Task: estimate the PW6B95-D3(BJ)//ωB97X-D3(BJ) result for the gas-phase reaction Hf(N(CH3)2)3Cp + SiH3NHSiH3 → Hf(N(SiH3)2)(N(CH3)2)3 + CpH (second reactant: a molecular model of an imide bridge; surface modeled: silicon nitride) (remark: not checked against measurements).
Answer: enthalpy of activation at 298 K (singlet pathway, from separated reactants) 92.2 kJ mol⁻¹